First-principles data

- cubic ZrN: r2SCAN density of states within about 0.2 eV of the Fermi level 0.326 states/eV per atom, mean Fermi velocity 10.40 10⁵ m/s
- Mg4SnSb(1 0 1) (P4/mmm, tetragonal), 7.8-Å-thick slab: r2SCAN mean distance to the nearest neighbour 2.804 Å, distance between the film's outermost nuclei 5.475 Å, shortest distance between two atoms 2.751 Å
- RbCu2Br3 (Cmcm, orthorhombic), neutral missing copper atom (VCu), simulation box of 24 atoms: PBEsol net spin moment of the cell 1 μB, largest spin moment on one atom 0.123 μB
- Ba2AuSb (Fm-3m), (110) surface, 14.3 Å film: TASK electron affinity 1.5 eV
- Ca4IrCu (C2/c), neutral Cu vacancy, 24-atom cell: r2SCAN+SOC density of states within about 0.4 eV of the Fermi level 0.559 states/eV per atom
- La3Sb2S (P-3m1): BEEF-vdW density of states within about 0.2 eV of the Fermi level 0.430 states/eV per atom
- Fe5PtPdNi3(1 1 0) (P4mm, tetragonal), 7.3-Å-thick slab: PBEsol work function 4.8 eV
- Ti7Al (Fm-3m, cubic), neutral aluminum-on-titanium antisite (AlTi) (next to 2 Al and 10 Ti), 32-atom supercell, Ti-rich conditions: r2SCAN formation energy -0.3 eV
- ZrWO4 (I41/amd), neutral Ne interstitial, 24-atom cell, from the pure elements: HSE06 (remark: doubtful: it includes the strain energy of another functional's geometry) formation energy 3.8 eV
- Pt2GeSn (Pmmn, orthorhombic): r2SCAN formation energy -0.5 eV per atom
- W2V2S2Te5Se (Cm): r2SCAN+D3(BJ) density of states within about 0.4 eV of the Fermi level 0.481 states/eV per atom
- Cu2ZnGeS2Te2 (Fmm2, orthorhombic), neutral missing germanium atom (VGe), simulation box of 32 atoms: SOGGA density of states within about 0.4 eV of the Fermi level 0.364 states/eV per atom
- Ni2Pd2Au3In2 (Cm): PBEsol bulk modulus 166 GPa
- Y2IrNi(1 0 0) (P2_1/m, monoclinic), 5.2-Å-thick slab: PET-OMat-S (machine-learned potential) surface energy 0.8 J/m²
- WAlO4 (C2/m, monoclinic), phosphorus-for-oxygen substitution (PO) (site 1 of 3), x_P = 4.17%: DD-RSH-CAM net spin moment of the cell 1 μB, largest spin moment on one atom 0.279 μB
- Ta5WMo4(1 1 0) (P4/mmm, tetragonal), 9.0-Å-thick slab: r2SCAN+D3(BJ) surface energy 3.4 J/m²